DFT results

[optB88-vdW//r²SCAN+rVV10] amorphous SiO2 with 4.1 OH/nm², RuO4 adsorbed on a full inhibitor layer of benzotriazole (bound by benzotriazole + OH* → C6H4N3* + H2O; 2.1 per nm²), less one molecule per cell,, slab cell with a surface area of 1.45 nm² (remark: not checked against measurements; one patch of a glass that a learned potential made; the reference layer relaxed to a lower form; the slab has a lower form): molecular ΔE_ads (negative for binding) = -0.57 eV
[rev-vdW-DF2//r²SCAN+rVV10] amorphous Si3N4 with 4.3 NH2 and 4.3 NH per nm², trimethoxy(phenyl)silane adsorbed, 1.16 nm² cell (remark: not checked against measurements; one patch of a glass that a learned potential made; the reference surface relaxed to a lower form; the slab has a lower form): molecular ΔE_ads (negative for binding) = -0.90 eV
[rev-vdW-DF2//r²SCAN+rVV10] clean ruthenium (0001) surface, (cyclopentadienyl)trimethoxohafnium adsorbed on a full inhibitor layer of bis(dimethylamino)dimethylsilane (bound by SiMe2(NMe2)2 → SiC6H17N2* + ½ H2; 1.9 per nm²), slab cell with a surface area of 1.57 nm² (remark: not checked against measurements): molecular ΔE_ads (negative for binding) = -0.61 eV
[optB88-vdW//r²SCAN+rVV10] clean tungsten (110) surface, tetrakis(ethylmethylamido)hafnium adsorbed on a full inhibitor layer of bis(dimethylamino)dimethylsilane (bound by SiMe2(NMe2)2 → SiC4H12N* + C2H6N*; 1.3 per nm²), less one molecule per cell,, slab cell with a surface area of 1.48 nm² (remark: not checked against measurements): molecular ΔE_ads (negative for binding) = -1.85 eV